Computed values

Within HSE06 on r²SCAN geometries, an O atom (bonded to 2 Ga and 1 Zn; 3.64 Å from the defect) at interstitial H (charge -1; as H on metal; nearest metals Zn at 1.6 Å, Zn at 1.7 Å, In at 2.3 Å, Ga at 3.3 Å and Zn at 3.5 Å) in amorphous InGaZnO4 of low density (5.53 g/cm³) (remark: such values missed their lab check; a learned potential made the glass; usually not the lowest form at this charge) is found to have a ¹⁷O quadrupole coupling C_Q (eQV_zz/h) of 5.73 MHz. An O atom (bonded to 3 Ga; 2.41 Å from the defect) at interstitial H (charge -1; as H on metal; nearest metals Ga at 1.5 Å, Ga at 2.3 Å, Ga at 3.0 Å, Ga at 3.4 Å and Ga at 3.5 Å) in amorphous Ga2O3 was studied in LAK on r²SCAN geometries (remark: such values missed their lab check; a learned potential made the glass; usually not the lowest form at this charge; includes a lasting rearrangement of the glass), where its ¹⁷O quadrupole coupling C_Q (eQV_zz/h) equals 6.28 MHz. Within r²SCAN with semicore states, an O atom (bonded to 4 In at 2.11 to 2.50 Å) in amorphous In-Ga-Zn oxide (In:Ga:Zn = 1:2:1) (defect-free, quenched sample 4) (remark: such values missed their lab check; a learned potential made the glass) is found to have a ¹⁷O quadrupole coupling C_Q (eQV_zz/h) of 2.25 MHz. An O atom (bonded to 2 In and 1 Ga; 2.74 Å from the defect) at an O vacancy (charge 0; the missing O was bonded to 2 Ga and 1 Zn; nearest metals Zn at 1.5 Å, Ga at 1.6 Å, Ga at 2.3 Å, Ga at 2.5 Å and Ga at 3.4 Å) in amorphous In-Ga-Zn-O (In:Ga:Zn = 2:1:1) was studied in r²SCAN (remark: such values missed their lab check; a learned potential made the glass), where its ¹⁷O quadrupole coupling C_Q (eQV_zz/h) equals 3.49 MHz and its η_Q equals 0.32. An O atom (bonded to 2 In, 1 Ga and 1 Zn; 3.90 Å from the defect) at interstitial H (charge -1; as a hydroxyl; nearest metals Zn at 2.5 Å, Ga at 2.5 Å, Zn at 2.5 Å, In at 2.6 Å and In at 2.8 Å) in amorphous In-Ga-Zn-O (In:Ga:Zn = 3:1:1) was studied in LAK on r²SCAN geometries (remark: such values missed their lab check; a learned potential made the glass; it may ionize in a larger cell; metals trap two of the electrons, and in HSE06 such forms are almost never as stable as charge +1; includes a lasting rearrangement of the glass), where its ¹⁷O quadrupole coupling C_Q (eQV_zz/h) equals -1.93 MHz.